- gas-phase dissociative ionization e⁻ + WO2(NMe2)2 → WO(NMe2)2⁺ + O + 2 e⁻: B2GP-PLYP-D3(BJ)//ωB97X-D3(BJ) (remark: not checked against measurements) thermochemical threshold at 0 K 13.57 eV
- capture of a free electron by vapor-phase SnCl2(NH3) with dissociation to SnCl2⁻ + NH3: PBE0-D3(BJ)//ωB97X-D3(BJ) (remark: not checked against measurements) thermochemical threshold at 0 K -0.69 eV
- the gas-phase dissociative electron attachment e⁻ + SiF2(SMe) → SiF2 + SMe⁻: PBE0-D3(BJ)//ωB97X-D3(BJ) (remark: not checked against measurements) thermochemical threshold at 0 K 0.11 eV
- gas-phase ion-pair formation e⁻ + GeH(vinyl) → Ge(vinyl)⁺ + H⁻ + e⁻: B2GP-PLYP-D3(BJ)//ωB97X-D3(BJ) (remark: not checked against measurements) thermochemical threshold at 0 K 9.16 eV
- the gas-phase dissociative electron attachment e⁻ + AlH2(NH2) → AlH(NH2)⁻ + H: B2GP-PLYP-D3(BJ)//ωB97X-D3(BJ) (remark: not checked against measurements) thermochemical threshold at 0 K 2.73 eV
- F⁻ + CClI2⁺ ion-pair channel of gas-phase CFClI2 under electron impact: ωB97M-V//ωB97X-D3(BJ) (remark: not checked against measurements) thermochemical threshold at 0 K 8.68 eV
- dissociative electron ionisation of an isolated SeHBr molecule giving neutral SeH, Br⁺ and 2 outgoing electrons: PBE0-D3(BJ)//ωB97X-D3(BJ) (remark: not checked against measurements) thermochemical threshold at 0 K 13.91 eV
- electron ionization of gaseous C3F8 with neutral loss of C2F5 to leave CF3⁺ and 2 free electrons, parent molecule: octafluoropropane: B2GP-PLYP-D3(BJ)//ωB97X-D3(BJ) (remark: this method's mean absolute error is over its lab check's limit) thermochemical threshold at 0 K 12.87 eV
- AlCl3⁻ formation from gaseous AlCl3(NH3) by electron-induced dipolar dissociation with loss of NH3⁺: r²SCAN-D4//ωB97X-D3(BJ) (remark: not checked against measurements) thermochemical threshold at 0 K 10.06 eV
- gas-phase dissociative electron attachment e⁻ + InMe2(NiPr2) → InMe(NiPr2) + CH3⁻: r²SCAN-D4//ωB97X-D3(BJ) (remark: not checked against measurements) thermochemical threshold at 0 K 2.54 eV
- gas-phase dissociative electron attachment e⁻ + Hf(NMe2)3(OH) → Hf(NMe2)2(OH)⁻ + NMe2: PBE0-D3(BJ)//ωB97X-D3(BJ) (remark: not checked against measurements) thermochemical threshold at 0 K 3.69 eV
- reaction MoH2F4(g) + e⁻ → MoH2F3(g) + F⁻(g): PBE0-D3(BJ)//ωB97X-D3(BJ) (remark: not checked against measurements) thermochemical threshold at 0 K 0.34 eV